Computed values

According to HSE06 hybrid DFT, the Si-N pair (Si_Y–N_O) in cubic yttrium sesquioxide (charge +3, spin 1/2, on the Y site with 6 O at a mean 2.28 Å, about C1 symmetry, nucleus: Si with 3 O at 1.64 to 1.66 Å and 1 N at 1.81 Å, part of the defect, 1.81 Å from the atom with the most spin) (remark: the isotropic part lacks core polarization) has a ²⁹Si principal hyperfine coupling constant (smallest in magnitude) of 26.7 MHz, a ²⁹Si hyperfine parameter A2 (principal values ordered by magnitude) of 26.8 MHz and a ²⁹Si principal hyperfine coupling constant of largest magnitude of 28.0 MHz.

At the HSE06 hybrid DFT level, the Si-N pair (Si_Ga–N_P) in gallium monophosphide (charge 0, spin 1/2, about Cs symmetry, nucleus: Si with 1 N at 1.83 Å and 3 P at 2.32 to 2.33 Å, part of the defect and with the most spin) (remark: probably depends on the cell's size; the isotropic part lacks core polarization) shows a ²⁹Si principal hyperfine coupling constant (smallest in magnitude) of -261 MHz, a ²⁹Si hyperfine parameter A2 (principal values ordered by magnitude) of -261 MHz and a ²⁹Si principal hyperfine coupling constant of largest magnitude of -271 MHz.

According to HSE06 hybrid DFT, Au on Si's site in 3C-SiC [F-43m] (3C polytype, charge 0, spin 3/2, about Td symmetry, nucleus: Si with 4 C at 1.85 to 1.89 Å, 3.12 Å from the atom with the most spin, mean of 12 alike) (remark: the isotropic part lacks core polarization) has a ²⁹Si principal hyperfine coupling constant (smallest in magnitude) of 3.50 MHz, a ²⁹Si hyperfine parameter A2 (principal values ordered by magnitude) of 4.18 MHz and a ²⁹Si principal hyperfine coupling constant of largest magnitude of 4.33 MHz.

According to HSE06 hybrid DFT, the N-Hf pair (N_O–Hf_Si) in α-quartz silicon(IV) oxide (charge +2, spin 1/2, about C1 symmetry, nucleus: Si with 4 O at 1.58 to 1.74 Å, 2.74 Å from the atom with the most spin) (remark: the isotropic part lacks core polarization) has a ²⁹Si principal hyperfine coupling constant (smallest in magnitude) of 4.05 MHz, a ²⁹Si hyperfine parameter A2 (principal values ordered by magnitude) of 7.31 MHz and a ²⁹Si principal hyperfine coupling constant of largest magnitude of 7.44 MHz.

According to HSE06 hybrid DFT, Cr on Si's site in Si2N2O [Cmc21] (charge -2, spin 2, about C1 symmetry, nucleus: Si with 1 O at 1.64 Å and 3 N at 1.65 to 1.74 Å, 2.97 Å from the atom with the most spin) (remark: the isotropic part lacks core polarization) has a ²⁹Si principal hyperfine coupling constant (smallest in magnitude) of -4.21 MHz, a ²⁹Si hyperfine parameter A2 (principal values ordered by magnitude) of -4.86 MHz and a ²⁹Si principal hyperfine coupling constant of largest magnitude of -6.02 MHz.

According to HSE06 hybrid DFT, Cl on a lattice site in elemental silicon (charge 0, spin 1/2, about C1 symmetry, nucleus: Si with 4 Si at 2.35 to 2.36 Å, 3.65 Å from the atom with the most spin) (remark: may be spin-contaminated; the isotropic part lacks core polarization) has a ²⁹Si principal hyperfine coupling constant (smallest in magnitude) of -29.7 MHz, a ²⁹Si hyperfine parameter A2 (principal values ordered by magnitude) of -31.5 MHz and a ²⁹Si principal hyperfine coupling constant of largest magnitude of -38.8 MHz.